Simulation summary

SiH3(NiPr2) adsorbed on α-cristobalite SiO2(101) with 4.9 Si-CH3 per nm², coverage 0.61 per nm², intact by rev-vdW-DF2//r2SCAN+rVV10 (remark: not checked against measurements) → adsorption energy E_ads (negative = exothermic) -0.40 eV
cassiterite (tin dioxide), point defect Na_Sn, charge -3, no free-carrier scattering, 1e20 defects/cm³ by HSE06 (partly with r2SCAN force constants) + T-matrix and Boltzmann transport (remark: the same calculation in r2SCAN missed its lab check on dopants that give free carriers; the defect's scattering is probably a little low; the change in the bonds probably reaches beyond the atoms calculated) → ⟨τ_ph-def⁻¹⟩ at 1.5 THz 1.7 ns⁻¹, ⟨τ_ph-def⁻¹⟩ at 2 THz 5.4 ns⁻¹, ⟨τ_ph-def⁻¹⟩ at 3 THz 53 ns⁻¹, ⟨τ_ph-def⁻¹⟩ at 4 THz 88 ns⁻¹, ⟨τ_ph-def⁻¹⟩ at 6 THz 170 ns⁻¹, ⟨τ_ph-def⁻¹⟩ at 8 THz 110 ns⁻¹
gaseous WOCl4(NCMe), name: (acetonitrile)tetrachlorooxotungsten by binary-encounter-Bethe (BEB) theory on Hartree-Fock orbitals with an ωB97M-V threshold (remark: not checked against measurements; Hartree-Fock's electronic state may differ from DFT's) → maximum of the total ionization cross section σ_ion(E) for electron collisions 22.7 Å², electron kinetic energy at the ionisation cross-section peak (E_peak) 77 eV
O interstitial in a stack of amorphous Al2O3 between two TaN(001) electrodes, 1.9 Å from the electrode's outer plane at interface 1, 8.0×10¹³ per cm² by LAK (remark: one site in one model; another form of the defect shifts it differently; only its sign was checked against measurements) → ΔSBH for electrons (positive = increase in effective work function) 0.59 eV
cubic copper (Cu) (space group Fm-3m), substitutional Si-F pair (both on Cu sites), 108-site supercell, 1.80 Å apart, on lattice sites 2.53 Å apart, sharing 4 host neighbours by r²SCAN → relaxation volume change ΔV_rel on pairing 2.4 Å^3, maximum displacement d_max of the host atoms 0.13 Å, net Bader charge of silicon 0.64 e, nearest Si–Cu separation 2.44 Å, displacement of Si from the ideal lattice site 0.13 Å, net Bader charge of fluorine -0.89 e
amorphous HfO2 with 6.7 OH per nm², reaction MoCl5 → MoCl4* + Cl* at a full inhibitor layer of (dimethylamino)trimethylsilane (bound by SiMe3(NMe2) + H* → SiC3H9* + C2H7N; 2.5 per nm²), less one molecule per cell,, 1.19 nm² cell, gas at 10 Pa by transition-state theory on rev-vdW-DF2//r2SCAN+rVV10 (remark: not checked against measurements; one patch of a glass that a learned potential made; the product can fall back, so it assumes a further step that takes 1 s; with estimated vibrations) → log10 of the site-normalised net rate (s⁻¹) at 250 °C, parallel reactions not considered -9.2, log10 of the site-normalised net rate (s⁻¹) at 400 °C, parallel reactions not considered -8.7, log10 of the site-normalised net rate (s⁻¹) at 550 °C, parallel reactions not considered -9.6
*Ti(CH3)(NH3)Cl3 → *Ti(CH3)(NH2)Cl3 + *H on the N/Ti-terminated TiN(100) facet by rev-vdW-DF2 (remark: this method missed its lab check) → activation energy from the adsorbed reactant 1.41 eV
amorphous indium zinc oxide with an atomic In:Zn ratio of 2:1, O atom (bonded to 3 In and 1 Zn; 3.02 Å from the defect) at interstitial H (charge +1; as a hydroxyl; nearest metals Zn at 2.4 Å, Zn at 2.5 Å, In at 2.6 Å, In at 2.7 Å and In at 2.9 Å) by r²SCAN (remark: not checked against measurements; a learned potential made the glass; without the cell's charged background, about 0.2 eV higher per unit of positive charge; with the core hole its sign may differ) → O 1s binding energy shift without final-state effects, relative to the O average in the defect-free film -0.04 eV, initial-state chemical shift of the O 1s XPS binding energy from the same atom's defect-free value 0.07 eV
the gas-phase dissociation Si(OMe)3(StBu)⁺ → Si(OMe)3⁺ + StBu by ωB97M-V//ωB97X-D3(BJ) (remark: not checked against measurements) → 0 K dissociation energy 1.83 eV
reaction Ni(dmap)2* → Ni(CH3N(CH3)CH2C(CH3)O)(dmap)* + H* on Al/Ni-terminated NiAl(110), dmap: 1-dimethylamino-2-propoxide by harmonic transition-state theory on optB88-vdW//rev-vdW-DF2 (remark: the same calculation in rev-vdW-DF2 missed its lab check on barriers) → 200 °C forward rate constant, log10(k/s⁻¹) -1.1, 300 °C forward rate constant, log10(k/s⁻¹) 1.4, 400 °C forward rate constant, log10(k/s⁻¹) 3.1, lg(k_rev/s⁻¹) at 300 °C, site-normalised, unit coverages -2.4, base-10 logarithm of the reactive sticking coefficient at 300 °C 0.0
Si(100)-(2×1), with one H on each dimer atom, reaction Si-H* + Hf(NEtMe)4 → Si-Hf(NEtMe)3* + HNEtMe (ligand exchange on a hydrogen-ended surface), 1.18 nm² cell by HSE06-D3(BJ)//r2SCAN+rVV10 (remark: not checked against measurements; a lower path may exist) → max(E_j − E_i) over all states i and later states j of the reaction path, including the desorbed state 0.66 eV
a-InGaZnO4, Ga atom (bonded to 4 O; 3.79 Å from the defect) at an O vacancy (charge +2; the missing O was bonded to 1 In, 2 Ga and 1 Zn; nearest metals In at 2.3 Å, Zn at 2.3 Å, Ga at 2.4 Å, Ga at 2.7 Å and Ga at 2.9 Å) by HSE06 on r2SCAN geometries (remark: such values missed their lab check; a learned potential made the glass; includes a lasting rearrangement of the glass) → gallium-71 quadrupolar coupling C_Q -19.6 MHz